Within r²SCAN+rVV10, Ta3IrBa3RbCsO13 [Cmcm, No. 63] is found to have a calculated band gap of 0.8 eV.